DFT results

Q: What does HSE06 on r2SCAN geometries give for an In atom (bonded to 6 O; 3.07 Å from the defect) at interstitial H (charge +1; as a hydroxyl; nearest metals In at 2.5 Å, In at 2.5 Å, In at 2.6 Å, In at 2.9 Å and Ga at 3.0 Å) in amorphous InGaO_x (In/Ga = 2/1) (remark: such values missed their lab check, which had only other elements; a learned potential made the glass)?
A: The quadrupole coupling C_Q of ¹¹⁵In is 176 MHz.

Q: What does HSE06 give for beryllium on the silicon site in 3C-SiC (space group F-43m) (μ_tot(q = -1) = 1 μB, μ_tot(q = -2) = 0 μB)?
A: The transition level above valence band (-1/-2) is 1.22 eV and the transition level below conduction band (-1/-2) is 1.01 eV.
In experiments on SiC (6H, P63mc), the defect level above the valence band is 0.6 eV (for Be, 300 to 1000 K, acceptor, second of two levels, Hall data). In experiments on SiC (phase not stated), the defect level above the valence band is 0.42 eV (for Be, Hall mobility, acceptor, one of two levels of double acceptor, simplified analysis, Hall measurements).